First-principles data

Compound & Space group & Case & Functional & Remark & Surface energy γ [J/m²] \\
\hline
(210) TaFeSi2 surface & Pbam, orthorhombic & - & r2SCAN & - & 2.22 \\
(211) calcium bromide surface & Pa-3, cubic & - & r2SCAN+rVV10 & - & 0.38 \\
(20-1) Ni5As3 surface & C2/c, monoclinic & no spin & r2SCAN & - & 0.78 \\
(11-23) Sr12Ca4BiAs3Te10 surface & R3m, rhombohedral & - & r2SCAN+rVV10 & may be polar & 0.79 \\
YRh2 & P63/mmc & (20-21) surface & r2SCAN & - & 1.90 \\
(11-3) Hf9Ta7N24 surface & P-1, triclinic & - & r2SCAN & - & 1.32 \\
(3-2-12) BaAg3ZnTa3O12 surface & R-3, rhombohedral & - & r2SCAN & perhaps lowered by a distortion & 0.87 \\
(0001) 2H-niobium diselenide surface & - & - & r2SCAN & - & 0.05 \\
K2BiInS4 & P2/c & (011) surface & r2SCAN+rVV10 & - & 0.44 \\
PbHg5Cd12Se6S12 & Cm & (111) surface & r2SCAN+rVV10 & - & 0.37 \\
(101) NaZrPd6 surface & P4/mmm, tetragonal & - & r2SCAN & - & 1.53 \\
(01-12) magnesium chromate surface & P3121, trigonal & no spin & r2SCAN & - & 0.41 \\
(001) Hf8N surface & Pnnm, orthorhombic & - & r2SCAN & - & 2.17 \\
(111) Sc2Hf3Pt3Cu2Sn5 surface & C2, monoclinic & - & r2SCAN & may be polar & 1.87 \\
(10-10) Ca6PtGa2 surface & P-62m, hexagonal & - & r2SCAN & - & 0.64 \\
Fe3Co5 & Cmmm & (010) surface & r2SCAN & - & 2.54 \\
Cs2PtI6 & Fm-3m & (331) surface & r2SCAN & - & 0.10 \\
(001) Y4O3N2 surface & Cmcm, orthorhombic & - & r2SCAN & may be polar & 1.37 \\
(112) LaAlBr6 surface & Pnna, orthorhombic & - & r2SCAN & - & 0.13 \\
CaZrSb2 & R-3m & (10-14) surface & r2SCAN & - & 0.52 \\
(10-17) Ni3Ga3Ge2 surface & R3m, rhombohedral & no spin & r2SCAN & - & 1.15 \\
(113) ScPt2In2 surface & Pmmn, orthorhombic & - & r2SCAN & - & 1.16 \\
(111) LiZrIrSi surface & F-43m, cubic & - & PBEsol & may be polar & 1.77 \\
(001) Sc2NbN3 surface & I4/mmm, tetragonal & - & r2SCAN & - & 1.37 \\
(001) ordered In1.5Ga0.5O3 surface & Pna21, orthorhombic & - & r2SCAN & may be polar & 1.46 \\
(001) K2Zr2SnO7 surface & Pnma, orthorhombic & - & r2SCAN & - & 0.68 \\
(02-21) Ti2FeAl3 surface & R-3m, rhombohedral & - & r2SCAN & - & 1.75 \\
(1-10) Na14Cd3Sb4O20 surface & P1, triclinic & - & r2SCAN & - & 0.70 \\
Ho2ScHfRe6Ir2 & P3m1 & (10-11) surface & r2SCAN & - & 2.63 \\
(001) CaY6ThCON6 surface & P4/mmm, tetragonal & - & r2SCAN+rVV10 & - & 1.10 \\
(0001) LaTa3W3MoS14 surface & P-6, hexagonal & - & r2SCAN+rVV10 & may be polar & 0.72 \\
(0001) Cs2Zn13Al2 surface & P321, trigonal & - & r2SCAN+rVV10 & - & 0.17 \\